According to PET-OMat-S (machine-learned potential), Cu5NiSn2 (R3m) has a stiffness matrix element C11 of 183.8 GPa, a stiffness matrix element C12 of 99.26 GPa, a stiffness matrix element C13 of 75.69 GPa, a stiffness matrix element C33 of 206.2 GPa and a stiffness matrix element C44 of 21.52 GPa.